Within LAK on r²SCAN geometries, a Ga atom (bonded to 4 O; 3.71 Å from the defect) at an O vacancy holding two H (charge +2; as one H on metal and a hydroxyl; the missing O was bonded to 2 In, 1 Ga and 1 Zn; nearest metals Ga at 2.0 Å, In at 2.2 Å, Zn at 2.5 Å, In at 2.5 Å and Zn at 3.2 Å) in a-InGaZnO4 (remark: such values missed their lab check; a learned potential made the glass) is found to have a ⁷¹Ga QCC (C_Q) of -20.5 MHz.